Calculated properties

| formula | system | method | remark | result |
|---|---|---|---|---|
| amorphous indium gallium zinc oxide with an atomic ratio of In:Ga:Zn = 3:2:1 | In atom (bonded to 6 O; to 5 O without the defect; 2.35 Å from the defect) at an O vacancy (charge +2; the missing O was bonded to 1 In and 2 Ga; nearest metals Ga at 1.7 Å, In at 2.3 Å, Ga at 2.9 Å, Ga at 3.0 Å and In at 3.5 Å) | DFT (r2SCAN) | such values missed their lab check, which had only other elements; a learned potential made the glass | nuclear quadrupole interaction constant C_Q(¹¹⁵In) -140 MHz; quadrupole asymmetry parameter η 0.54 |
| amorphous In-Zn oxide (In:Zn = 5:1) | In atom (bonded to 6 O at 2.08 to 2.47 Å), defect-free, quenched sample 3 | HSE06 on r2SCAN geometries | such values missed their lab check, which had only other elements; a learned potential made the glass | nuclear quadrupole interaction constant C_Q(¹¹⁵In) -197 MHz |
| amorphous In-Zn-O with In:Zn = 2:1 | In atom (bonded to 6 O at 2.13 to 2.32 Å), defect-free, quenched sample 6 | HSE06 on r2SCAN geometries | such values missed their lab check, which had only other elements; a learned potential made the glass | nuclear quadrupole interaction constant C_Q(¹¹⁵In) -182 MHz |